Simulation summary

We ran vdW-DF2 on SrSnF₆ (space group Fm3̄m, No. 225) and found that its computed widest gap near the Fermi level is 5.554 eV and its computed gap between filled and empty levels is 5.554 eV. We ran HSE12s on As substituting for Se (next to 1 Cd and 3 Mg) in MgCdZnSe3 (space group P3m1) (1 in 12) and found that its computed widest gap near the Fermi level is 1.658 eV, its computed gap between filled and empty levels is 0.000 eV, its net spin moment of the cell is 1 μB and its largest spin moment on one atom is 0.340 μB. When Cl-site Br in Tl₂TiFCl₄ (space group P4/mmm, No. 123) (1 in every 16 substituted) is calculated with PBE0-1/3, the computed widest gap near the Fermi level is 3.865 eV, the computed gap between filled and empty levels is 3.865 eV, the net spin moment of the cell is 4 μB and the largest spin moment on one atom is 0.767 μB. We ran r2SCAN50 on K₂CdSnS₄ (space group C2, No. 5) and found that its computed widest gap near the Fermi level is 5.651 eV and its computed gap between filled and empty levels is 5.651 eV. In experiments on K2CdSnS4 (monoclinic), the band gap is 2.2 eV. We ran HSE06 on Zr substituting for Ti (site 1 of 2) in HfTi2SiC4 (space group P3m1) (1 in 8) and found that its computed widest gap near the Fermi level is 1.481 eV and its computed gap between filled and empty levels is 1.481 eV. We ran r2SCAN on Cd7Se6Te (space group I-4m2) and found that its computed widest gap near the Fermi level is 0.870 eV and its computed gap between filled and empty levels is 0.870 eV. We ran HSE06 on Al-site Sn (site 2 of 2) in LiAgAl₂Se₄ (space group I4̄, No. 82) (1 in every 8 substituted) and found that its computed widest gap near the Fermi level is 1.392 eV, its computed gap between filled and empty levels is 0.338 eV, its net spin moment of the cell is 0.998 μB and its largest spin moment on one atom is 0.188 μB. We ran r2SCAN on a neutral vacant In site in Cu₂InAlO₄ (space group Pmma, No. 51) (32-atom host supercell) and found that its computed widest gap near the Fermi level is 0.738 eV and its computed gap between filled and empty levels is 0.000 eV. We ran DD-RSH-CAM on Se-site Br in KLi₂SbSe₄ (space group I4̄2m, No. 121) (1 in every 16 substituted) (remark: doubtful) and found that its computed widest gap near the Fermi level is 1.333 eV. When Si2CN4 (space group Aea2) is calculated with r2SCAN+SOC, the computed widest gap near the Fermi level is 4.936 eV and the computed gap between filled and empty levels is 4.936 eV. We ran PBEsol on Mo-site vanadium (site 2 of 2) in a sheet of Nb₂WMo₂S₁₀ (1 in every 4 substituted) and found that its computed widest gap near the Fermi level is 1.227 eV and its computed gap between filled and empty levels is 0.000 eV. We ran r2SCAN+rVV10 on a neutral I vacancy in CrI3 (space group P-31m) (24-atom cell) and found that its computed widest gap near the Fermi level is 0.324 eV and its computed gap between filled and empty levels is 0.212 eV. When undoped CrI3 (phase not stated) is measured, the band gap is 1.2 eV (bulk, approximate). We ran GW (G0W0@r2SCAN) on α-cristobalite germanium(IV) oxide and found that its computed widest gap near the Fermi level is 6.425 eV and its computed gap between filled and empty levels is 6.425 eV. When GeO2 (rutile, P42/mnm) is measured, the band gap is 4.68 eV. When rubidium metaarsenite (RbAsO₂) (space group Pbcm, No. 57) is calculated with PBE0, the computed widest gap near the Fermi level is 5.901 eV and the computed gap between filled and empty levels is 5.901 eV. When Si-site Ga in wurtz-stannite Cu₂CdSiS₄ (1 in every 4 substituted) is calculated with HSE06, the computed widest gap near the Fermi level is 2.263 eV and the computed gap between filled and empty levels is 0.000 eV. In the lab, undoped Cu2CdSiS4 (wurtz-stannite, Pmn21) shows a band gap of 2.45 eV (300 K, indirect). When beta-trigermanium tetranitride (space group P6₃/m, No. 176) is calculated with HSE06, the computed widest gap near the Fermi level is 3.712 eV and the computed gap between filled and empty levels is 3.712 eV. We ran HSE06 on Hf substituting for Nb in LiNbCoAl (space group F-43m) (1 in 16) and found that its computed widest gap near the Fermi level is 0.937 eV and its computed gap between filled and empty levels is 0.000 eV. When neutral antisite Zn on the Te sublattice (site 1 of 2) in Zn₇S₅Te₂ (space group Cm, No. 8) (28-atom host supercell) is calculated with HSE06, the computed widest gap near the Fermi level is 0.954 eV and the computed gap between filled and empty levels is 0.954 eV. We ran HSE06 on Ag₂SiTe₃ (space group P2₁/c, No. 14) and found that its computed widest gap near the Fermi level is 1.030 eV and its computed gap between filled and empty levels is 1.030 eV. When a neutral vacant C site in CsCuC₂ (space group P4₂/mmc, No. 131) (32-atom host supercell) is calculated with N12-SX, the computed widest gap near the Fermi level is 2.362 eV, the computed gap between filled and empty levels is 2.362 eV and the net spin moment of the cell is 2 μB. When Ag-site Pb in AgHg₂TlS₄ (space group I4̄2m, No. 121) (1 in every 4 substituted) is calculated with HSE06, the computed widest gap near the Fermi level is 0.466 eV and the computed gap between filled and empty levels is 0.000 eV. When Al-site Hg in In₂GaAl₂As₅ (space group I4̄m2, No. 119) (1 in every 6 substituted) is calculated with PBEsol (remark: doubtful: it relaxed to a cell whose proportions differ from the given one's by over 8%), the computed widest gap near the Fermi level is 0.311 eV and the computed gap between filled and empty levels is 0.000 eV. When Ge₇S₂Se₄Te (space group Cm, No. 8) is calculated with HSE06, the computed widest gap near the Fermi level is 0.358 eV and the computed gap between filled and empty levels is 0.358 eV. When Pb substituting for Bi (site 1 of 2) in SiBi4Te7 (space group P-3m1) (1 in 16) is calculated with HSE06, the computed widest gap near the Fermi level is 0.779 eV and the computed gap between filled and empty levels is 0.000 eV. When a neutral Na vacancy (site 1 of 2) in Na3BS3 (space group C2/c) (28-atom cell) is calculated with HSE06, the computed widest gap near the Fermi level is 3.005 eV, the computed gap between filled and empty levels is 0.000 eV, the net spin moment of the cell is 1 μB and the largest spin moment on one atom is 0.090 μB. When Bi substituting for Nb in InNbO4 (space group P2/c) (1 in 4) is calculated with HSE12s, the computed widest gap near the Fermi level is 3.945 eV and the computed gap between filled and empty levels is 3.945 eV. We ran HSE06 on a sheet of Pt₂S₃Se and found that its computed widest gap near the Fermi level is 2.433 eV and its computed gap between filled and empty levels is 2.433 eV. We ran DD-r2SCANH on a neutral Zn vacancy (site 2 of 4) in Zn7SSe6 (space group Imm2) (28-atom cell) (remark: doubtful: the moment doesn't fit the electron count, so bands are partly filled on this k-mesh) and found that its computed widest gap near the Fermi level is 1.897 eV, its computed gap between filled and empty levels is 0.000 eV, its net spin moment of the cell is 1 μB and its largest spin moment on one atom is 0.256 μB. We ran revPBE0 on Mg₄NiO₅ (space group C2/m, No. 12) and found that its computed widest gap near the Fermi level is 6.040 eV, its computed gap between filled and empty levels is 6.040 eV and its largest spin moment on one atom is 1.702 μB. We ran r2SCAN on Mn-site Fe in LaMnF₅ (space group C2/c, No. 15) (1 in every 4 substituted) (remark: not the ground state) and found that its computed widest gap near the Fermi level is 1.440 eV and its computed gap between filled and empty levels is 1.440 eV. When a neutral vacant Mg site (site 3 of 3) in Mg₃MoO₆ (space group R3, No. 146) (70-atom host supercell) is calculated with HSE06, the computed widest gap near the Fermi level is 3.196 eV, the computed gap between filled and empty levels is 0.243 eV, the net spin moment of the cell is 2 μB and the largest spin moment on one atom is 0.326 μB. We ran HISS on Mg-site Al in MgVO₃ (space group Cmcm, No. 63) (1 in every 6 substituted) (remark: doubtful) and found that its computed widest gap near the Fermi level is 2.916 eV.